Simulation summary

DFT-HSE06 predicts that a Cr interstitial defect in α-quartz SiO₂ (P3₂21) (ground-state configuration along the migration path) (remark: the supercell may bias an open shell's anisotropy; not checked against measurements) has a lowest diagonal component of the elastic dipole tensor in its principal axes, for charge state +2 and a Fermi level at the valence band edge (positive if it swells the crystal) of -2.6 eV, a middle eigenvalue of the elastic dipole tensor, charge state +2, EF at the valence band maximum (positive for lattice expansion) of -0.9 eV and an elastic dipole tensor, max. principal value (q = +2, EF at VBM, > 0 for expansion) of 4.3 eV.

DFT-HSE06 gives a substitutional N atom in Si (lowest-energy configuration for each charge state) a lowest eigenvalue of the elastic dipole tensor in charge state 0 (positive for lattice expansion) of -17.3 eV, a median of the three elastic dipole tensor eigenvalues for the defect with charge 0 (positive when the crystal tends to expand) of -17.3 eV and a largest eigenvalue of the defect force-dipole tensor at charge 0 (positive when the defect expands the lattice) of -0.2 eV.

DFT-r2SCAN predicts that interstitial H next to interstitial H in HfSiO4 (I41/amd) (in its lowest form at each charge) (remark: the pair may not be bound; not checked against measurements) has a lowest diagonal component of the elastic dipole tensor in its principal axes, for charge state +2 and a Fermi level at the valence band edge (positive if it swells the crystal) of -0.2 eV, a middle eigenvalue of the elastic dipole tensor, charge state +2, EF at the valence band maximum (positive for lattice expansion) of 6.4 eV and an elastic dipole tensor, max. principal value (q = +2, EF at VBM, > 0 for expansion) of 12.5 eV.

DFT-r2SCAN gives Sb on Si's site in B20 CoSi (P213) (remark: a doubtful electronic state; not checked against measurements) a lowest principal value of the force dipole tensor (positive when it dilates the crystal) of 13.7 eV, an intermediate principal elastic dipole component (sign convention: positive = expansive) of 13.7 eV and a maximum eigenvalue of the elastic dipole tensor Pij (positive = expansive) of 17.3 eV.

DFT-r2SCAN predicts that a H interstitial defect adjacent to substitutional Mg on the Ga site in GaN (lowest-energy configuration for each charge state) (remark: not checked against measurements) has a lowest eigenvalue of the elastic dipole tensor in charge state 0 (positive for lattice expansion) of 4.0 eV, a median of the three elastic dipole tensor eigenvalues for the defect with charge 0 (positive when the crystal tends to expand) of 8.3 eV and a largest eigenvalue of the defect force-dipole tensor at charge 0 (positive when the defect expands the lattice) of 9.1 eV.

DFT-r2SCAN predicts that interstitial Ga in monoclinic ZrO2 (P21/c) (in the lowest form on its migration path) (remark: a rival form or path lies close; not checked against measurements) has a lowest diagonal component of the elastic dipole tensor in its principal axes, for charge state +1 and a Fermi level at the valence band edge (positive if it swells the crystal) of 7.9 eV, a middle eigenvalue of the elastic dipole tensor, charge state +1, EF at the valence band maximum (positive for lattice expansion) of 16.1 eV and an elastic dipole tensor, max. principal value (q = +1, EF at VBM, > 0 for expansion) of 19.3 eV.

DFT-HSE06 gives a H interstitial defect adjacent to a C vacancy in C (Fd3̄m) (lowest-energy configuration for each charge state) a lowest diagonal component of the elastic dipole tensor in its principal axes, for charge state +1 and a Fermi level at the valence band edge (positive if it swells the crystal) of 1.3 eV, a middle eigenvalue of the elastic dipole tensor, charge state +1, EF at the valence band maximum (positive for lattice expansion) of 1.4 eV and an elastic dipole tensor, max. principal value (q = +1, EF at VBM, > 0 for expansion) of 17.0 eV.

DD-r2SCAN gives Al on Si's site in β-Si3N4 (P63/m) (in its lowest form at each charge) (remark: the supercell may bias an open shell's anisotropy; not checked against measurements) a lowest eigenvalue of the elastic dipole tensor in charge state 0 (positive for lattice expansion) of 5.2 eV, a median of the three elastic dipole tensor eigenvalues for the defect with charge 0 (positive when the crystal tends to expand) of 8.2 eV and a largest eigenvalue of the defect force-dipole tensor at charge 0 (positive when the defect expands the lattice) of 11.5 eV.

DD-r2SCAN gives an In vacancy adjacent to substitutional N on the O site in InGaZnO₄ (P2/m) (cation-ordered cell, minimum-energy defect configuration for every charge state) (remark: depends on the cell's size; not checked against measurements) a lowest diagonal component of the elastic dipole tensor in its principal axes, for charge state +2 and a Fermi level at the valence band edge (positive if it swells the crystal) of -1.4 eV, a middle eigenvalue of the elastic dipole tensor, charge state +2, EF at the valence band maximum (positive for lattice expansion) of 11.8 eV and an elastic dipole tensor, max. principal value (q = +2, EF at VBM, > 0 for expansion) of 26.6 eV.

DD-r2SCAN gives Si on Al's site next to interstitial H in theta-Al2O3 (C2/m) (in its lowest form at each charge) (remark: the pair may not be bound; not checked against measurements) a lowest diagonal component of the elastic dipole tensor in its principal axes, for charge state +2 and a Fermi level at the valence band edge (positive if it swells the crystal) of -4.8 eV, a middle eigenvalue of the elastic dipole tensor, charge state +2, EF at the valence band maximum (positive for lattice expansion) of 2.5 eV and an elastic dipole tensor, max. principal value (q = +2, EF at VBM, > 0 for expansion) of 6.5 eV.

RPBE gives substitutional Ir on the Ta site in θ-TaN (remark: not checked against measurements) a lowest principal value of the force dipole tensor (positive when it dilates the crystal) of 2.8 eV, an intermediate principal elastic dipole component (sign convention: positive = expansive) of 2.8 eV and a maximum eigenvalue of the elastic dipole tensor Pij (positive = expansive) of 3.4 eV.

DD-r2SCAN predicts that a Si vacancy adjacent to substitutional B on the Ge site in zinc-blende Si₀.₅Ge₀.₅ (atomically ordered alloy, global-minimum geometry for each charge state q) (remark: not checked against measurements) has a lowest diagonal component of the elastic dipole tensor in its principal axes, for charge state +1 and a Fermi level at the valence band edge (positive if it swells the crystal) of -14.9 eV, a middle eigenvalue of the elastic dipole tensor, charge state +1, EF at the valence band maximum (positive for lattice expansion) of -14.9 eV and an elastic dipole tensor, max. principal value (q = +1, EF at VBM, > 0 for expansion) of -0.5 eV.